Computed values

Q: What does GAM give for Bi4Al3In [Cm]?
A: The formation energy is 0.5 eV atom⁻¹.